First-principles data

hexagonal La₂O₃, Ti substituting for La, total magnetic moment 1 μB for q = 0 and 0 μB for q = -1, metastable configuration at q = 0; HSE06 hybrid DFT (remark: the spin is unsure; a lower electronic state was found; one vibration describes it poorly; the host also self-traps holes; such barriers missed their lab check, and real ones can be far lower); Marcus hole-capture barrier, q = -1: 2.01 eV
MgO, Nb substituting for Mg, total spin moment of 1 μB in the +2 charge state and 2 μB in the +1 charge state; DD-r²SCAN (remark: the carrier changes its orbital on the way; such barriers missed their lab check, and real ones can be far lower); Marcus electron-capture barrier, q = +2: 1.35 eV; Marcus hole-capture barrier, q = +1: 1.89 eV
m-O₂Zr, C substituting for O, oxygen site having 3 zirconium neighbours, mean distance 2.09 Å, excess of spin-up over spin-down worth 0 μB at charge +4 and 1 μB at charge +3; HSE06 hybrid DFT (remark: it has rearranged away from the named sites; such barriers missed their lab check, and real ones can be far lower); Marcus electron-capture barrier, q = +4: 0.41 eV
alpha-Al₂O₃ (R3̄c, rhombohedral), Mg–vacancy defect pair (Mg(Al)–V(O)), total spin moment of 0 μB in the +1 charge state and 1 μB in the 0 charge state; HSE06 hybrid DFT (remark: such barriers missed their lab check, and real ones can be far lower); Marcus electron-capture barrier, q = +1: 1.09 eV; hole capture barrier E_b (classical, CCD, initial charge state q = 0): 1.00 eV; Marcus hole-capture barrier, q = 0: 0.88 eV
cubic O₃Y₂ (Ia3̄, cubic), Sb substituting for Y, yttrium site having 6 oxygen neighbours, mean distance 2.28 Å, excess of spin-up over spin-down worth 0 μB at charge -2 and 1 μB at charge -3; HSE06 hybrid DFT (remark: it has rearranged away from the named sites; one charge is never the lowest (negative U); one vibration describes it poorly; from an extrapolated curve; such barriers missed their lab check, and real ones can be far lower); Marcus electron-capture barrier, q = -2: 0.38 eV
AsGa, Se–vacancy defect pair (Se(As)–V(As)), total spin moment of 1 μB in the +1 charge state and 0 μB in the 0 charge state; DD-r²SCAN (remark: one charge is never the lowest (negative U); other motions may carry the capture; one vibration describes it poorly; from an extrapolated curve; such barriers missed their lab check, and real ones can be far lower); Marcus electron-capture barrier, q = +1: 0.17 eV
GaN, In–vacancy defect pair (In(Ga)–V(Ga)), total magnetic moment 2 μB for q = -1 and 1 μB for q = -2, metastable configuration at q = -2; HISS (remark: such barriers missed their lab check, and real ones can be far lower); Marcus electron-capture barrier, q = -1: 0.39 eV; Marcus hole-capture barrier, q = -2: 0.89 eV
monoclinic HfO₂, H–O defect pair (Hᵢ–Oᵢ), total magnetic moment 0 μB for q = +1 and 1 μB for q = 0, metastable configuration at q = 0; DD-r²SCAN (remark: a lower electronic state was found; one charge is never the lowest (negative U); the host also self-traps holes; from an extrapolated curve; such barriers missed their lab check, and real ones can be far lower); Marcus hole-capture barrier, q = 0: 0.02 eV
4H-CSi, Ge–Mg defect pair (Ge(Si)–Mg(Si)), Si(h) and Si(k) sites, total magnetization 2 μ_B (q = 0) and 1 μ_B (q = -1); HISS (remark: the pair isn't bound at some charges; such barriers missed their lab check, and real ones can be far lower); Marcus hole-capture barrier, q = -1: 0.13 eV
rutile O₂Ti, Y substituting for Ti, total spin moment of 1 μB in the 0 charge state and 0 μB in the -1 charge state; DD-r²SCAN (remark: depends on the cell's size; from an extrapolated curve; such barriers missed their lab check, and real ones can be far lower); Marcus electron-capture barrier, q = 0: 0.70 eV
AlN, P substituting for Al, total spin moment of 0 μB in the 0 charge state and 1 μB in the -1 charge state; DD-r²SCAN (remark: one charge is never the lowest (negative U); other motions may carry the capture; the carrier changes its orbital on the way; such barriers missed their lab check, and real ones can be far lower); Marcus hole-capture barrier, q = -1: 1.60 eV